Simulation summary

* MoOF$_4$* + H* → MoOF$_3$* + HF* on Mo(110): optB88-vdW//rev-vdW-DF2 (remark: the same calculation in rev-vdW-DF2 missed its lab check; the saddle is only one stage's, and another may be higher; DFT didn't follow the whole path) activation energy E$_a$ (reference: reactants adsorbed separately) 1.52 eV
* reaction Ru(Me-amd)2(CO)2* + O* → Ru(Me-amd)(CO)2* + CH3NC(CH3)(O)NCH3* on Ru(0001), Me-amd: N,N'-dimethylacetamidinate: rev-vdW-DF2 (remark: this method missed its lab check; only an estimate, as no saddle converged) activation energy E$_a$ (reference: reactants adsorbed separately) 1.20 eV